Simulation summary

When tetragonal SrAg5In [I-4m2, #119] is calculated with SevenNet-l3i5 (machine-learned potential), the wavenumber of the lowest-lying optical phonon at the Brillouin zone centre (negative if imaginary) is 51.18 cm^-1. When rhombohedral ScAgSe2 [R3m, #160] (under uniaxial strain of +3% in the [0001] direction) is calculated with r2SCAN meta-GGA, the wavenumber of the lowest-lying optical phonon at the Brillouin zone centre (negative if imaginary) is 42.53 cm^-1, the average high-frequency dielectric constant is 8.431 and the orientationally averaged refractive index in the long-wavelength limit is 2.904. When Mg2Zn2SnPbO8 [C2/m] is calculated with MS0, the average electron effective mass is 0.26 m_0. We ran DFT (PBEsol) on GeSi2 [P-3m1] (+1% biaxial strain in the (0001) plane, other dimensions held) and found that its strain energy per atom is 2.777 meV per atom and its average of the two in-plane principal stresses (tension taken as positive) is 2.095 GPa.